DFT results

Within r²SCAN, AlPdMg₄ [I422, No. 97] is found to have an atomic volume of 20 Å3/atom. antiperovskite Mg₃NSb was studied in N12, where its atomic volume equals 16 Å3/atom. CdTlFBr₂ [P2₁/m, No. 11] (-0.5% biaxial strain in the (001) plane) was studied in rVV10 (remark: without LO-TO splitting), where its highest-frequency Γ mode without LO–TO splitting equals 318 cm^-1. NbZrPb₂O₆ [R3m, No. 160] was studied in HSE, where its atomic volume equals 14 Å3/atom. B1 AlN (-3% biaxial strain in the (110) plane) was studied in SG4, where its computed energy band gap equals 3.9 eV. Measurements on unstrained AlN (phase not stated) find a band gap of 6.28 eV (5 K, direct, optical absorption). Within DFT-LDA, Si₂Ge₃C [Imm2, No. 44] (remark: without LO-TO splitting) is found to have a highest-frequency Γ mode without LO–TO splitting of 657 cm^-1. InAg₂Mg₃ [P4/mmm, No. 123] was studied in HSE (remark: doubtful: it relaxed to a cell whose proportions differ from the given one's by over 8%), where its computed energy band gap equals 0.0 eV. Within GGA-PBEsol, SrMgAu2 [P4/mmm] (on the lattice of CaMgAu2) is found to have an out-of-plane (c-axis) ρλ product of 9.669 10⁻¹⁶ Ω m².